First-principles data

Calculations on Zn5S2SeTe2 [R3m] (+1.5% uniaxial strain along [1-100], other dimensions held) with GGA-PBEsol yield a theoretical energy band gap of 0.3 eV. Calculations on TiTaNb6 [Amm2] (with the lattice vectors of TiTaW6) with HSE yield a near-Fermi-level density of states (DOS, window half-width ≈ 0.2 eV) of 1.022 states/eV per atom. With GGA-PBEsol, we obtain for Ba2Sr3LaCa6 [I4mm] a formation energy of 0.1 eV/atom. Calculations on InGa2B2Bi5 [R3m] (with the lattice vectors of InGa2B2Sb5) with BEEF-vdW yield a near-Fermi-level density of states (DOS, window half-width ≈ 0.2 eV) of 0.198 states/eV per atom.